{"compound": "otherwise H-covered Si(001)-2×1, with its top layer of Ge", "system": "reaction SiHCl* → Si* + HCl(g) (elimination from an adsorbed fragment; the group's Cl leaves with one of its own H atoms) bridging neighbouring atoms of two dimers in one row (Ge and Ge), 2.36 nm² cell", "method": "r2SCAN+rVV10", "remark": "not checked against measurements", "ΔE_rxn (separated products) [eV]": 2.07, "ΔE_r to the adsorbed product state, prior to desorption [eV]": 1.87, "E_des of the gaseous product [eV]": 0.19}
{"compound": "clean Mo(110)", "system": "reaction MoCl5 → MoCl4* + Cl* at a full inhibitor layer of p-toluidine (bound by toluidine → C7H8N* + ½ H2; 2.0 per nm²), less one molecule per cell,, lateral cell area 1.54 nm², under 10 Pa of gas", "method": "transition-state theory on optB88-vdW//r2SCAN+rVV10", "remark": "not checked against measurements; an upper limit; other bonds change too; with estimated vibrations", "lg(r_net / s⁻¹) per site, competing pathways excluded, T = 250 °C": 4.1, "lg(r_net / s⁻¹) per site, competing pathways excluded, T = 400 °C": 4.1, "lg(r_net / s⁻¹) per site, competing pathways excluded, T = 550 °C": 4.0}
{"compound": "N in place of one Nb atom 1.2 Å below the Si-terminated NbSi2(10-12) surface", "system": "N relaxes off the site", "method": "BEEF-vdW on rescaled rev-vdW-DF2 geometries", "remark": "the same calculation in rev-vdW-DF2 missed its lab check on pure metals", "substitution energy of N for Nb (N referenced to gas-phase NH3 minus 3/2 H2, Nb to solid Nb) [eV]": 3.32, "E_seg (vs. equivalent site 4.1 Å deep, negative when this site is preferred) [eV]": -1.96}
{"compound": "amorphous In-Ga-Zn oxide (In:Ga:Zn = 1:4:1)", "system": "In atom (neighbours O at 2.03, 2.05, 2.08, 2.34 and 2.42 Å; nearest metal Ga at 3.02 Å; 4.96 Å from the defect) at an O vacancy (charge +1; the missing O was bonded to 1 Ga and 2 Zn; nearest metals Ga at 1.8 Å, Zn at 2.0 Å, Zn at 2.3 Å, Ga at 3.2 Å and Ga at 3.5 Å)", "method": "LAK on r2SCAN geometries", "remark": "a learned potential made the glass; this form is never the stable one in HSE06", "s contribution to the local spin moment in the PAW sphere [electrons]": 0.005, "p-orbital spin population in the atom's PAW sphere [electrons]": 0.003, "spin-up minus spin-down d occupation in the atom's PAW sphere [electrons]": 0.001}
{"compound": "antipolar orthorhombic (Pbca) Hf0.5Zr0.5O2 with Y on 3.12% of the cation sites, Sc on 3.12% of the cation sites and compensating vacancies on 1.56% of the O sites", "system": "stress-free, one quasi-random Hf15Zr15YScO63 cell", "method": "r2SCAN+rVV10", "effective coordination number of yttrium": 6.8, "mean bond length of yttrium atoms [angstrom]": 2.262, "effective coordination number of hafnium": 6.8, "mean bond length of hafnium atoms [angstrom]": 2.133, "effective coordination number of zirconium": 6.7, "mean bond length of zirconium atoms [angstrom]": 2.146}
{"compound": "two-atom system of uncharged S and Zn in free space", "system": "lowest electronic state found, interaction energy divided by the bare nuclear Coulomb repulsion", "method": "scalar-relativistic r2SCAN", "remark": "not checked against measurements", "screening function at r = 0.2 Å": 0.263, "screening function at r = 0.25 Å": 0.205, "screening function at r = 0.3 Å": 0.160, "screening function at r = 0.35 Å": 0.125, "screening function at r = 0.4 Å": 0.0997, "screening function at r = 0.45 Å": 0.0814}
{"compound": "freestanding Ga2O3 membrane with (001) faces and 6 cation layers, taken from the β polymorph (C2/m)", "system": "indexed on a 12.2 × 3.0 × 5.8 Å cell, 2×1 cell, with 1 × (O added as a peroxide) on each face per 37 Å² cell", "method": "r2SCAN+rVV10", "remark": "not checked against measurements", "bond length averaged over cation layer 1 as counted from each of the two surfaces [angstrom]": 1.952, "bond length averaged over cation layer 2 as counted from each of the two surfaces [angstrom]": 1.931, "bond length averaged over cation layer 3 as counted from each of the two surfaces [angstrom]": 1.929}
{"compound": "gas-phase ion-pair formation e⁻ + RhMeCl → RhCl⁻ + CH3⁺ + e⁻", "method": "r2SCAN-D4//ωB97X-D3(BJ)", "remark": "not checked against measurements", "0 K thermochemical limit for the reaction [eV]": 10.72}